Calculated properties

| Crystal | Space group | Case | Theory | Remark | Result |
|---|---|---|---|---|---|
| Ag2Cr2TiSe6 | P-31m | (10-10) surface, 10.8 Å film | PBEsol | - | work function 4.99 eV |
| Sc4HfRu | P4/mmm | (110) surface, 4.5 Å film | r2SCAN | - | density of states within about 0.2 eV of the Fermi level 1.283 states/eV per atom |
| ScHfZr6 | Amm2 | neutral Hf-on-Sc antisite, 32-atom cell, from the pure elements | r²SCAN+SOC | doubtful: it includes the strain energy of another functional's geometry | formation energy 0.11 eV |
| stannite Cu2ZnSiTe4 | - | gold dopant on a zinc site (Au_Zn), 1 out of 4 | r²SCAN+rVV10 | - | substitution energy 1.00 eV |
| LaPdIn2 | Cmcm | (001) slab, 18.7 Å thick film | r2SCAN | - | density of states within about 0.2 eV of the Fermi level 0.556 states/eV per atom |
| K2Li3AgV2O8 | P-4 | - | r2SCAN | doubtful | hole mass (harmonic mean over directions) 5.504 m_e |
| LaPtAuSi2 | - | film with its surfaces parallel to the (100) planes, film thickness ~11 Å, plane indexed on the ordered lattice, Pd replacing the outermost Au atoms | HISS+SOC | - | density of states within about 0.2 eV of the Fermi level 0.335 states/eV per atom |
| Rh2CoNi5Ag4 | P1 | - | PBEsol | - | volume 13.1 Å³ per atom |
| Au5Cu | Cmmm | (100) slab, 9.8 Å thick film | r2SCAN | doubtful | density of states within about 0.2 eV of the Fermi level 0.317 states/eV per atom |
| HfCoAs | Pnma | (100) slab, 9.6 Å thick film | PBEsol | - | density of states within about 0.2 eV of the Fermi level 0.653 states/eV per atom |
| La3YO6 | P-6m2 | neutral missing lanthanum atom (v_La) (site 2 of 3), 30 atoms per supercell | r2SCAN | - | net spin moment of the cell 2.926 μB; largest spin moment on one atom 0.290 μB |
| δ-Sb2Te | - | iodine dopant on a tellurium site (I_Te) (6-fold site), 1 out of 12 | OFR2 | - | density of states within about 0.4 eV of the Fermi level 0.341 states/eV per atom |
| orthorhombic lanthanum ytterbium oxide | Pnma | neutral missing oxygen atom (v_O) (4-fold site), 40 atoms per supercell | r2SCAN | - | density of states within about 0.4 eV of the Fermi level 0.189 states/eV per atom |
| LaSc5Al4 | P4/mmm | - | PET-OMAD-S (machine-learned potential) | without LO-TO splitting | highest zone-center phonon frequency 289 cm⁻¹ |
| W2PtPd3 | Pmm2 | (110) slab, 6.8 Å thick film | r2SCAN | - | surface energy 2.19 J/m² |
| MgLa2GeO6 | R-3 | - | DSH | - | calculated widest gap near the Fermi level 7.130 eV; calculated gap between filled and empty levels 7.130 eV |
| V2CoGa | P4/mmm | neutral cobalt antisite on the gallium site (Co_Ga), 32-atom cell, μ_i = μ_i(pure element) | LDA | doubtful: it includes the strain energy of another functional's geometry | formation energy 0.41 eV |
| Cd3HgSe3S | Amm2 | - | Stillinger-Weber (force field) | - | transverse speed of sound in a polycrystal 2.187 km/s; elastic Debye temperature 241.5 K |
| Nb4W3 | R-3m | (0001) slab, 13.0 Å thick film | HSE06 | - | work function 4.15 eV |
| La3Cu2Sn2 | Immm | (100) slab, 4.4 Å thick film | r²SCAN+D3(BJ)-ATM | - | density of states within about 0.2 eV of the Fermi level 0.616 states/eV per atom; spin polarisation near the Fermi level 45.13 %; largest spin moment on one atom 0.076 μB |
| HfTa2N | P4/nmm | zirconium dopant on a hafnium site (Zr_Hf), 1 out of 8 | r2SCAN | - | lattice constant a 3.292 Å; lattice constant c 11.18 Å; mean distance from the doped site to its 5 nearest neighbours 2.328 Å; change in volume per atom 0.226 % |
| WSTe | - | bismuth dopant on a tellurium site (Bi_Te) in a sheet, 1 out of 12 | TM | doubtful | electron affinity 4.67 eV |
| magnesium telluride | - | film with its surfaces parallel to the (010) planes, about 14 Å thick, with sulfur in place of the outermost tellurium | LDA | - | ionization potential 5.58 eV |
| KAuCdSe2 | P-1 | - | HSE06 | - | calculated widest gap near the Fermi level 2.576 eV; calculated gap between filled and empty levels 2.576 eV |
| AgPS4 | P-1 | - | r²SCAN+D4 | - | calculated widest gap near the Fermi level 0.541 eV; calculated gap between filled and empty levels 0.541 eV |
| Cu6ZnO8 | I4/mmm | F substituting for O, 1 in 16 | PBEsol | - | substitution energy -0.68 eV |
| WCo2Ni | I-4m2 | (100) slab, 7.1 Å thick film | PBEsol | - | density of states within about 0.2 eV of the Fermi level 1.217 states/eV per atom; spin polarisation near the Fermi level -29.56 %; largest spin moment on one atom 1.416 μB |
| Al4PAs2Sb | I-42m | tin dopant on an aluminum site (Sn_Al), 1 out of 16 | LDA | - | calculated widest gap near the Fermi level 0.891 eV; calculated gap between filled and empty levels 0.000 eV |
| CoCu | R-3m | (0001) slab, 16.4 Å thick film | SevenNet-l3i5 (machine-learned potential) | - | surface energy 1.08 J/m² |
| Y3PBi2 | P-3m1 | (10-10) slab, 10.9 Å thick film | r2SCAN | doubtful: it includes the strain energy of another functional's geometry | surface energy 1.35 J/m² |
| Zr2SOH2Br2 | Pm | - | rev-vdW-DF2 | - | calculated band gap 2.27 eV |
| BiSb2GaSe6 | Cm | sheet, 3 layers | HSE06 | doubtful | electron affinity 4.96 eV |